Within WC, orthorhombic CsCoS2 (Immm) is found to have a net magnetic moment μ of 0.27 Bohr magnetons per atom.
cubic Co2Si (Fm-3m) was studied in HSEsol, where its net magnetic moment μ equals 0.20 Bohr magnetons per atom.